DFT results

- cubic RbCdF3 (Pm-3m), +1.5% shear strain between [001] and [110]: PBE (remark: doubtful) hole eff. mass (directional harmonic avg.) 1.006 m_0
- NbMo2ReS8, freestanding sheet: PBEsol (remark: doubtful) hole eff. mass (directional harmonic avg.) 3.206 m_0